Calculated properties

CaAl₂O₄ (Cmcm)
functional: GGA-PBEsol
B_0: 190 GPa

Li₃LuBr₆ (R3)
functional: GGA-PBEsol
B_0: 24 GPa

MgNb₂Ir₃ (P4/mmm)
functional: PET-OMat-S (machine-learned potential)
B_0: 187 GPa

TaVSn (Imma)
functional: GGA-PBEsol
B_0: 174 GPa